Task: estimate the PBEsol+DMFT result for gallium substituting for cadmium in CdCs₂F₆Ni [Fm3̄m, #225] (substituted fraction x = 1/4) (remark: not the ground state).
Answer: largest persistent d-electron local moment in the paramagnet 1.947 μ_B and highest instantaneous on-site magnetic moment of the d electrons 1.960 μ_B

Task: estimate the PBEsol+DMFT result for palladium substituting for iron (next to 8 Fe) in D03 Fe₃Ga (substituted fraction x = 1/24).
Answer: largest persistent d-electron local moment in the paramagnet 2.352 μ_B and highest instantaneous on-site magnetic moment of the d electrons 2.632 μ_B

Task: estimate the PBEsol+DMFT result for Mo substituting for Fe (next to 4 Fe and 4 Si) in Fe3Si [Fm-3m] (16.7% Mo).
Answer: largest persistent d-electron local moment in the paramagnet 2.083 μ_B and highest instantaneous on-site magnetic moment of the d electrons 2.435 μ_B

Task: estimate the PBEsol+DMFT result for tungsten substituting for tantalum in Ba₂O₆TaTi [Fm3̄m, #225] (substituted fraction x = 1/4).
Answer: largest persistent d-electron local moment in the paramagnet 0.551 μ_B and highest instantaneous on-site magnetic moment of the d electrons 1.366 μ_B

Task: estimate the PBEsol+DMFT result for a neutral scandium-on-manganese antisite in GeMnSc [P31m, #157] (27-atom supercell).
Answer: largest persistent d-electron local moment in the paramagnet 3.146 μ_B and highest instantaneous on-site magnetic moment of the d electrons 3.388 μ_B

Task: estimate the PBEsol+DMFT result for Fe9ReGe8 [P-62m] (far pair).
Answer: largest persistent d-electron local moment in the paramagnet 1.379 μ_B and highest instantaneous on-site magnetic moment of the d electrons 2.102 μ_B

Task: estimate the PBEsol+DMFT result for Ba2Nb5O9 [P4/mmm].
Answer: largest persistent d-electron local moment in the paramagnet 0.174 μ_B and highest instantaneous on-site magnetic moment of the d electrons 1.551 μ_B

Q: What does PBEsol+DMFT give for Ba3ZrRu2O9 [P63/mmc]?
A: The largest persistent d-electron local moment in the paramagnet is 0.989 μ_B and the highest instantaneous on-site magnetic moment of the d electrons is 1.689 μ_B.

Q: What does PBEsol+DMFT give for C₂CrN₄Ti₅ [P1, #1]?
A: The largest persistent d-electron local moment in the paramagnet is 1.732 μ_B and the highest instantaneous on-site magnetic moment of the d electrons is 2.410 μ_B.

Task: estimate the PBEsol+DMFT result for BFe₆Ge₂ [P6̄2m, #189].
Answer: largest persistent d-electron local moment in the paramagnet 1.731 μ_B and highest instantaneous on-site magnetic moment of the d electrons 2.259 μ_B

Q: What does PBEsol+DMFT give for ZrCo2As2 [P4/nmm]?
A: The largest persistent d-electron local moment in the paramagnet is 0.379 μ_B, the highest instantaneous on-site magnetic moment of the d electrons is 1.401 μ_B and the effective mass enhancement is 1.571.

Q: What does PBEsol+DMFT give for vanadium substituting for manganese in AlMn [Pm3̄m, #221] (substituted fraction x = 1/16)?
A: The largest persistent d-electron local moment in the paramagnet is 2.572 μ_B and the highest instantaneous on-site magnetic moment of the d electrons is 2.964 μ_B.

Q: What does PBEsol+DMFT give for zinc substituting for cobalt in D019 Co₃W [P6₃/mmc, #194] (substituted fraction x = 1/18)?
A: The largest persistent d-electron local moment in the paramagnet is 0.232 μ_B and the highest instantaneous on-site magnetic moment of the d electrons is 1.459 μ_B.

Task: estimate the PBEsol+DMFT result for lithium substituting for copper (site 1 of 2) in BaCu₃O₄ [Cmmm, #65] (Li doping level: 16.7%).
Answer: largest persistent d-electron local moment in the paramagnet 0.731 μ_B and highest instantaneous on-site magnetic moment of the d electrons 0.913 μ_B

Q: What does PBEsol+DMFT give for CuNiTe [F4̄3m, #216]?
A: The largest persistent d-electron local moment in the paramagnet is 0.056 μ_B, the highest instantaneous on-site magnetic moment of the d electrons is 0.922 μ_B and the effective mass enhancement is 1.190.

Task: estimate the PBEsol+DMFT result for AgNbSe₃ [Cmcm, #63].
Answer: largest persistent d-electron local moment in the paramagnet 0.000 μ_B, highest instantaneous on-site magnetic moment of the d electrons 1.676 μ_B and effective mass enhancement 1.045

Task: estimate the PBEsol+DMFT result for bismuth substituting for molybdenum in MAX-phase CGaMo₂ (substituted fraction x = 1/16).
Answer: largest persistent d-electron local moment in the paramagnet 0.142 μ_B and highest instantaneous on-site magnetic moment of the d electrons 1.762 μ_B

Task: estimate the PBEsol+DMFT result for a (001) film of Co2Pt (about 11 Å thick).
Answer: largest persistent d-electron local moment in the paramagnet 1.583 μ_B, highest instantaneous on-site magnetic moment of the d electrons 1.891 μ_B and effective mass enhancement 3.400

Q: What does PBEsol+DMFT give for a neutral Ag vacancy in Ag2CrGaO4 [C2/m] (32-atom cell)?
A: The largest persistent d-electron local moment in the paramagnet is 2.909 μ_B and the highest instantaneous on-site magnetic moment of the d electrons is 3.064 μ_B.

Q: What does PBEsol+DMFT give for BaCo2N2 [I4/mcm]?
A: The largest persistent d-electron local moment in the paramagnet is 0.108 μ_B and the highest instantaneous on-site magnetic moment of the d electrons is 1.512 μ_B.

Task: estimate the PBEsol+DMFT result for a (101̄0) surface slab of InTi₃ (thickness t ≈ 10 Å).
Answer: largest persistent d-electron local moment in the paramagnet 0.499 μ_B, highest instantaneous on-site magnetic moment of the d electrons 1.762 μ_B and effective mass enhancement 1.356

Task: estimate the PBEsol+DMFT result for silicon substituting for cobalt in B2 CoFe [Pm3̄m, #221] (substituted fraction x = 1/16).
Answer: largest persistent d-electron local moment in the paramagnet 2.399 μ_B and highest instantaneous on-site magnetic moment of the d electrons 2.672 μ_B

Task: estimate the PBEsol+DMFT result for BaSrTiRuO6 [F-43m].
Answer: largest persistent d-electron local moment in the paramagnet 1.567 μ_B and highest instantaneous on-site magnetic moment of the d electrons 1.998 μ_B

Q: What does PBEsol+DMFT give for a CoMgO₃(0001) slab [R3̄, #148] (9.0-Å-thick slab)?
A: The largest persistent d-electron local moment in the paramagnet is 0.980 μ_B and the highest instantaneous on-site magnetic moment of the d electrons is 1.565 μ_B.

Task: estimate the PBEsol+DMFT result for a neutral cobalt-on-niobium antisite (next to 1 Al, 12 Co and 3 Nb) in AlCo₈Nb₃ [P3m1, #156] (36-atom supercell).
Answer: largest persistent d-electron local moment in the paramagnet 0.826 μ_B and highest instantaneous on-site magnetic moment of the d electrons 1.751 μ_B

Q: What does PBEsol+DMFT give for FePt₃ [P4/mmm, #123]?
A: The largest persistent d-electron local moment in the paramagnet is 2.912 μ_B and the highest instantaneous on-site magnetic moment of the d electrons is 3.051 μ_B.

Task: estimate the PBEsol+DMFT result for RuSi4P4 [P1].
Answer: largest persistent d-electron local moment in the paramagnet 0.027 μ_B and highest instantaneous on-site magnetic moment of the d electrons 1.350 μ_B

Task: estimate the PBEsol+DMFT result for Fe₆Ge₆Mg [P6/mmm, #191].
Answer: largest persistent d-electron local moment in the paramagnet 1.258 μ_B and highest instantaneous on-site magnetic moment of the d electrons 2.048 μ_B

Q: What does PBEsol+DMFT give for AlFeLa₂O₆ [C2/m, #12] (remark: not the ground state)?
A: The largest persistent d-electron local moment in the paramagnet is 4.682 μ_B and the highest instantaneous on-site magnetic moment of the d electrons is 4.710 μ_B.

Task: estimate the PBEsol+DMFT result for Mo substituting for Al in V3Al [Pm-3n] (1 in 8).
Answer: largest persistent d-electron local moment in the paramagnet 0.438 μ_B and highest instantaneous on-site magnetic moment of the d electrons 1.939 μ_B

Q: What does PBEsol+DMFT give for Cr₁₂SiSn₃ [Fm3̄, #202]?
A: The largest persistent d-electron local moment in the paramagnet is 0.255 μ_B, the highest instantaneous on-site magnetic moment of the d electrons is 2.033 μ_B and the effective mass enhancement is 1.360.

Task: estimate the PBEsol+DMFT result for Mn substituting for Ti (site 1 of 4) in HfTiC2 [R3m] (25% Mn).
Answer: largest persistent d-electron local moment in the paramagnet 2.222 μ_B and highest instantaneous on-site magnetic moment of the d electrons 2.691 μ_B